Calculated properties

Sr2InOsO6 (P21/c) / r2SCAN / root-mean-square displacement of osmium atoms along a at 298 K: 0.052 Å / square root of the b-axis mean-square displacement of Os at 298 K: 0.053 Å / root-mean-square displacement of osmium along the c axis at 298 K: 0.053 Å / root-mean-square displacement of oxygen atoms along a at 298 K: 0.087 Å / square root of the b-axis mean-square displacement of O at 298 K: 0.092 Å / root-mean-square displacement of oxygen along the c axis at 298 K: 0.089 Å
copper zinc tin sulphide (Cu$_2$ZnSnS$_4$) (Pmn2$_1$) / r2SCAN / root-mean-square displacement of tin atoms along a at 298 K: 0.092 Å / square root of the b-axis mean-square displacement of Sn at 298 K: 0.093 Å / root-mean-square displacement of tin along the c axis at 298 K: 0.089 Å / root-mean-square displacement of sulfur atoms along a at 298 K: 0.097 Å / square root of the b-axis mean-square displacement of S at 298 K: 0.095 Å / root-mean-square displacement of sulfur along the c axis at 298 K: 0.093 Å
O$_4$SrTb$_2$ (Pnma) / r2SCAN / root-mean-square displacement of strontium atoms along a at 298 K: 0.083 Å / square root of the b-axis mean-square displacement of Sr at 298 K: 0.079 Å / root-mean-square displacement of strontium along the c axis at 298 K: 0.082 Å / root-mean-square displacement of terbium atoms along a at 298 K: 0.069 Å / square root of the b-axis mean-square displacement of Tb at 298 K: 0.059 Å / root-mean-square displacement of terbium along the c axis at 298 K: 0.066 Å
α-mercury(I) molybdate / r2SCAN+rVV10 / root-mean-square displacement of mercury atoms along a at 298 K: 0.125 Å / square root of the b-axis mean-square displacement of Hg at 298 K: 0.136 Å / root-mean-square displacement of mercury along the c axis at 298 K: 0.138 Å / root-mean-square displacement of molybdenum atoms along a at 298 K: 0.105 Å / square root of the b-axis mean-square displacement of Mo at 298 K: 0.090 Å / root-mean-square displacement of molybdenum along the c axis at 298 K: 0.096 Å
Rb2GeS3 (C2/m) / r2SCAN+rVV10 / root-mean-square displacement of sulfur atoms along a at 298 K: 0.172 Å / square root of the b-axis mean-square displacement of S at 298 K: 0.166 Å / root-mean-square displacement of sulfur along the c axis at 298 K: 0.152 Å
BaSbF5 (Pbcm) / r2SCAN / root-mean-square displacement of barium atoms along a at 298 K: 0.100 Å / square root of the b-axis mean-square displacement of Ba at 298 K: 0.101 Å / root-mean-square displacement of barium along the c axis at 298 K: 0.102 Å / root-mean-square displacement of antimony atoms along a at 298 K: 0.120 Å / square root of the b-axis mean-square displacement of Sb at 298 K: 0.120 Å / root-mean-square displacement of antimony along the c axis at 298 K: 0.093 Å
Ca$_2$LaO$_6$Ru (P-1) / r2SCAN / root-mean-square displacement of ruthenium atoms along a at 298 K: 0.058 Å / square root of the b-axis mean-square displacement of Ru at 298 K: 0.057 Å / root-mean-square displacement of ruthenium along the c axis at 298 K: 0.060 Å / root-mean-square displacement of oxygen atoms along a at 298 K: 0.090 Å / square root of the b-axis mean-square displacement of O at 298 K: 0.089 Å / root-mean-square displacement of oxygen along the c axis at 298 K: 0.096 Å
Cr2O5 (Pmmn) / r2SCAN+U+rVV10 / root-mean-square displacement of chromium atoms along a at 298 K: 0.066 Å / square root of the b-axis mean-square displacement of Cr at 298 K: 0.067 Å / root-mean-square displacement of chromium along the c axis at 298 K: 0.112 Å / root-mean-square displacement of oxygen atoms along a at 298 K: 0.107 Å / square root of the b-axis mean-square displacement of O at 298 K: 0.100 Å / root-mean-square displacement of oxygen along the c axis at 298 K: 0.131 Å
SnCl$_2$·2H$_2$O (P2$_1$/c) / r2SCAN+rVV10 / root-mean-square displacement of tin atoms along a at 298 K: 0.154 Å / square root of the b-axis mean-square displacement of Sn at 298 K: 0.149 Å / root-mean-square displacement of tin along the c axis at 298 K: 0.159 Å / root-mean-square displacement of oxygen atoms along a at 298 K: 0.157 Å / square root of the b-axis mean-square displacement of O at 298 K: 0.150 Å / root-mean-square displacement of oxygen along the c axis at 298 K: 0.150 Å
CoCu$_2$O$_3$ (Pmmn) / r2SCAN+U / root-mean-square displacement of oxygen atoms along a at 298 K: 0.073 Å / square root of the b-axis mean-square displacement of O at 298 K: 0.085 Å / root-mean-square displacement of oxygen along the c axis at 298 K: 0.098 Å
AlH3 (Cmcm) / r2SCAN / root-mean-square displacement of aluminum atoms along a at 298 K: 0.084 Å / square root of the b-axis mean-square displacement of Al at 298 K: 0.085 Å / root-mean-square displacement of aluminum along the c axis at 298 K: 0.082 Å / root-mean-square displacement of hydrogen atoms along a at 298 K: 0.154 Å / square root of the b-axis mean-square displacement of H at 298 K: 0.154 Å / root-mean-square displacement of hydrogen along the c axis at 298 K: 0.154 Å
Cu$_2$LaO$_4$ (I4$_1$/a) / r2SCAN / root-mean-square displacement of lanthanum along the c axis at 298 K: 0.065 Å / u$_{rms}$,⊥c(La, 298 K): 0.073 Å / root-mean-square displacement of copper along the c axis at 298 K: 0.060 Å / u$_{rms}$,⊥c(Cu, 298 K): 0.075 Å / root-mean-square displacement of oxygen along the c axis at 298 K: 0.071 Å / u$_{rms}$,⊥c(O, 298 K): 0.088 Å